Within HSE, Rb2CrBr4 (I4/mmm, tetragonal) (cell parameters taken from Rb2CrCl4) (remark: doubtful) is found to have a theoretical band-gap energy of 0.22 eV. AlIn2GaTe2SeS (Cm, monoclinic) was studied in HSE06+D3(BJ), where its theoretical band-gap energy equals 1.40 eV. CaHOF (R3m) (+1.6% biaxial strain in the (0001) plane) was studied in DD-r2SCANH, where its theoretical band-gap energy equals 9.48 eV. LaTiAu2Zn (I-4m2, tetragonal) was studied in r²SCAN, where its theoretical band-gap energy equals 0.00 eV.